Crystal	Space group	Case	Functional	Remark	Result	measured
TiSi2-type RuAl2	-	-	PBEsol+DMFT	-	largest long-lived d-shell local moment in the paramagnetic state 0.027 μ_B; instantaneous d-shell moment (maximum over sites) 1.403 μ_B	-
LaYInZn	F-43m	-	DFT-r2SCAN	-	atomic volume 27.0 Å^3/atom	-
Ag3CuIn2	Pm	+2.25% shear strain between [001] and [010]	DFT-r2SCAN	-	calculated electronic band gap 0.00 eV	-
La2In2O2Se3S	Pmc21	-	DFT-HSE06	-	theoretical density 6.278 g/cm3; avg. NN distance rNN 2.347 Å; a-axis length 5.813 Å; unit-cell edge length b 6.264 Å; lattice parameter c 11.74 Å; avg. NN distance at the In site (2 neighbors) 2.138 Å	-
Ta4GaGeC2	P-6m2	-	WC	doubtful: it includes the strain energy of another functional's geometry	enthalpy of formation -0.56 eV per atom	-
RbMgH2F	P4/mmm	-	DFT-HSE06	-	atomic volume 13.8 Å^3/atom	-
Ti6Zn2C	P-62m	-	HSE12s	-	atomic volume 14.7 Å^3/atom	-
TiTa2W	P4/mmm	-	SevenNet-l3i5 (machine-learned potential)	-	Hill-averaged shear modulus GH 35.01 GPa; Young's modulus E in the Hill approximation 98.68 GPa; C11 238.7 GPa; C12 161.5 GPa; C13 157.0 GPa; C33 210.9 GPa	-
molybdenum(VI) oxide	P6_3	biaxial ε∥ = +2.4%, (10-10) plane	DFT-PBEsol	-	lowest optical-branch frequency at the BZ center (negative for an imaginary mode) 145.0 cm⁻¹; ε∞ (isotropic average) 6.171; orientationally averaged refractive index in the long-wavelength limit 2.484	unstrained MoO3 (Pnma): electronic permittivity 5 (300 K, average over directions), refractive index 2.3
Sc5YN6	P-3m1	-	DFT (LDA)	-	DOS within ~0.4 eV of EF 0.043 states/eV per atom	-
Mg4ZnO5	I4/m	-	DFT (LDA)	-	CBM effective mass 0.33 m₀	-
Mg2Zn3CdSe2Te4	C2	-	DFT (LDA)	-	CBM effective mass 0.09 m₀	-
Na4AuBr2Cl	P2/m	-	DFT-PBEsol	-	ε∞ (isotropic average) 3.560; orientationally averaged refractive index in the long-wavelength limit 1.887	-
Sr6SnGeNF	F-43m	-	PBEsol+D3(BJ)	without LO-TO splitting	highest-frequency Γ mode without LO–TO splitting 423 cm⁻¹	-
Cd3HgSb4As4	R3m	biaxial ε∥ = +3%, (0001) plane	DFT-HSE06	doubtful	strain energy 9.798 meV/atom	-
LaAlBr6	Fm-3m	-	DD-RSH-CAM	-	calculated electronic band gap 4.99 eV	-
SbAlO2S	P4mm	-	LAK	-	CBM effective mass 0.37 m₀	-
fluorite-type barium chloride	-	-	DFT-r2SCAN	-	direction-averaged lattice contribution to the thermal conductivity at 300 K 3.246 W/m·K; mean κ_lat of the monoisotopic crystal at T = 300 K 3.282 W/m·K	-
Sc6Sn2SiTe3	C2/m	-	DFT-HSE06	-	atomic volume 24.8 Å^3/atom	-
PbCd3Se3Te	Pmm2	biaxial ε∥ = +1.5%, (010) plane	DFT-HSE06	-	calculated electronic band gap 1.73 eV	-
C15 Laves phase TaV2	-	biaxial ε∥ = -1.6%, (111) plane	DFT-r2SCAN	without LO-TO splitting	highest-frequency Γ mode without LO–TO splitting 368 cm⁻¹	-
InCuSb	F-43m	-	BEEF-vdW	-	lowest optical-branch frequency at the BZ center (negative for an imaginary mode) 90.47 cm⁻¹	-
3R-molybdenum diselenide	-	uniaxially strained by +1% along [1-100]	GFN1-xTB (tight binding)	-	lowest optical-branch frequency at the BZ center (negative for an imaginary mode) 129.3 cm⁻¹	-
BaSr3O4	Pm-3m	at 4 GPa	DFT-r2SCAN	-	lowest optical-branch frequency at the BZ center (negative for an imaginary mode) 79.18 cm⁻¹; direction-averaged lattice contribution to the thermal conductivity at 300 K 6.864 W/m·K; mean κ_lat of the monoisotopic crystal at T = 300 K 6.881 W/m·K	-
Ba2IrH5	I4mm	-	DFT-r2SCAN	-	enthalpy of formation -0.67 eV per atom	-
Co3Pt	Pm-3m	-	MS-B86bl	-	atomic volume 12.2 Å^3/atom	-
In4AlP5	Imm2	-	BEEF-vdW	-	CBM effective mass 0.08 m₀	-
B4N2AsP	Pm	at 3 GPa	DFT-HSE06	-	lowest optical-branch frequency at the BZ center (negative for an imaginary mode) 169.7 cm⁻¹	-
Ru6Zn2Si3Ge	I4mm	-	MACE-MPA-0 (machine-learned potential)	-	Debye characteristic temperature from elastic data 448.6 K	-
HfZr2C2	C2/m	-	DFT-HSE06	-	atomic volume 15.3 Å^3/atom	-
Rb3MoO3F3	R3	-	TASK	-	calculated electronic band gap 5.12 eV	-
NaTl2AlF6	Fm-3m	-	SevenNet-l3i5 (machine-learned potential)	-	atomic volume 15.2 Å^3/atom	-